| compound | space group | method | remark | result |
|---|---|---|---|---|
| orthorhombic BeHg3Te2S2 | Cmm2 | optB88-vdW | doubtful: the cell and its end members may not have kept one structure | mixing enthalpy with respect to P-43m BeHg3Te4 and P-43m BeHg3S4 21.07 meV/atom |
| tetragonal FeMn2Pt | P4/mmm | PBEsol | doubtful | ρ_calc 12.69 g/cm3; mean nearest-neighbour distance 2.539 angstrom; a 3.591 angstrom; unit-cell parameter c 3.662 angstrom; average nearest-neighbor distance at the 12-coordinate Fe site 2.556 angstrom |
| TaO | R-3m | PBEsol | - | electronic density of states near the Fermi level (within about 0.2 eV) 0.424 states/eV per atom; mean Fermi velocity ⟨v_F⟩ 7.858 10⁵ m/s |
| tetragonal Ba4Zn | I4/m | r²SCAN | - | a 11.00 angstrom; unit-cell parameter c 4.213 angstrom; ρ_calc 4.003 g/cm3; mean nearest-neighbour distance 3.504 angstrom |